Simulation summary

When Ti2MoS2Se4 [P3m1] is calculated with HSE06, the computed band gap is 0.45 eV.
We ran PBEsol on Ni$_5$Co$_2$Fe [Cmmm] and found that its formation energy is -0.01 eV/atom.
When In$_2$Se$_3$S$_2$ [Cm] is calculated with PBEsol+D3 (remark: doubtful), the hole mass (harmonic mean over directions) is 0.957 m_e.
When rock-salt YN [Fm-3m] (+2.25% shear strain between [001] and [110]) is calculated with WC, the energy relative to the unstrained cell is 2.920 meV/atom and the shear stress is 2.889 GPa.
When ScMn2Ge4 [I4/mmm] is calculated with r2SCAN+rVV10, the computed band gap is 0.00 eV.
When Pd$_6$ScSb [P4/mmm] (+1.2% biaxial strain in the (100) plane) is calculated with v2-sregTM, the density of states within about 0.2 eV of the Fermi level is 0.357 states/eV per atom.
We ran PBEsol on AgLaCaSSe$_2$ [Cmcm] and found that its density is 5.471 g/cm³, its mean distance to the nearest neighbour is 2.678 Å, its lattice constant a is 4.112 Å, its lattice constant b is 13.13 Å, its lattice constant c is 10.72 Å and its mean distance from the Ag site to its 4 nearest neighbours is 2.563 Å.
When MnCaF$_6$ [Fm$\bar{3}$m] is calculated with SCAN, the net magnetic moment is 0.37 μB/atom.
When BiScS$_3$ [R3c] is calculated with vdW-DF2 (remark: doubtful: it includes the strain energy of another functional's geometry), the formation energy is -1.30 eV/atom.
When Tl$_3$HgIr$_4$ [P4/mmm] is calculated with r2SCAN, the density is 18.52 g/cm³, the mean distance to the nearest neighbour is 2.860 Å, the lattice constant a is 4.397 Å, the lattice constant c is 7.340 Å and the mean distance from the Tl site to its first shell of neighbours is 2.948 Å.
When CuSr$_2$SeO$_6$ [I4/m] (on the lattice of Sr2CuTeO6) is calculated with LDA (remark: doubtful: the run may have ended in a false, metastable or unconverged electronic or spin state), the largest spin moment on one atom is 0.000 μB.
When KMgCl$_3$ [R$\bar{3}$] is calculated with r2SCAN, the formation energy is -2.17 eV/atom.